First-principles data

Formula, Symmetry, System, Functional, Result
Y4AlN3, P63/mmc, "(10-10) surface, ending in Y2AlN2 over Y4N2", r²SCAN, E_surf 1.65 J/m2
CaGa2As2O7, R32, "(0001) surface, ending in half a plane of Ca over 3 O", r²SCAN, height of occupied surface states above the valence-band maximum (VBM) 0.12 eV; lowest empty surface level below the bottom of the conduction band 0.32 eV; azimuthally averaged tensile surface stress -2.4 N/m